First-principles data

When orthorhombic W2FeB2 (space group Immm, orthorhombic) is calculated with r²SCAN with spin–orbit coupling, the magnetocrystalline anisotropy K is 5.42 MJ/m³ and the E_MCA is 1.7 meV per magnetic atom.